Simulation summary

Q: What does DFT-PBEsol give for Hf5Ru4Zn [P4/mmm]?
A: The cell volume per atom is 16.7 Å³/atom.

Q: What does HSEsol give for a Niᵢ× center in AgNi₄La₂P₃ [P-4m2] (30-site supercell)?
A: The density of states within about 0.4 eV of the Fermi energy is 0.346 states/eV per atom.

Task: estimate the PET-OMAD-S (machine-learned potential) result for CaMgAu2 [R-3m] (remark: without LO-TO splitting).
Answer: maximum zone-center phonon frequency (no LO-TO splitting) 260 cm^-1

Q: What does vdW-DF-C09 give for an Ir_Ru center in NiRuW₂ [P4/mmm] (1/8 substitution) (remark: doubtful: it includes the strain energy of another functional's geometry)?
A: The energy of substitution is -0.55 eV.

Q: What does vdW-DF-cx give for Sn₂GeSi₄C₃ [Cm]?
A: The density of states within about 0.4 eV of the Fermi energy is 0.183 states/eV per atom.

Task: estimate the hybrid DFT (HSE06) result for the (100) surface of TaSiP [P4/nmm] (8.5 Å film).
Answer: density of states within about 0.2 eV of the Fermi energy 0.321 states/eV per atom

Task: estimate the SCAN result for CdMgGe [F-43m] (remark: doubtful: it includes the strain energy of another functional's geometry).
Answer: alloy formation enthalpy from the Fm-3m parent compounds Mg₂Ge and Cd₂Ge -19.65 meV per atom

Q: What does DFT (LDA) give for the (110) surface of MgHfNiZn [F-43m] (8.9 Å film)?
A: The density of states within about 0.2 eV of the Fermi energy is 0.664 states/eV per atom.